{"formula": "amorphous InGaZnO4 of low density (4.75 g/cm³)", "case": "Zn atom (with a share of the trapped electrons; neighbours O at 1.85 and 2.05 Å; nearest metal In at 2.53 Å; 2.18 Å from the defect) at an O vacancy (charge 0; the missing O was bonded to 1 In and 2 Zn; nearest metals In at 2.0 Å, Zn at 2.2 Å, Zn at 2.6 Å, Ga at 3.1 Å and Ga at 3.3 Å)", "xc": "LAK ΔSCF on r2SCAN geometries", "remark": "not checked against measurements; a learned potential made the glass; includes a lasting rearrangement of the glass", "core-level Zn 2p binding-energy shift (relative to its element's mean in the defect-free film) [eV]": 0.36}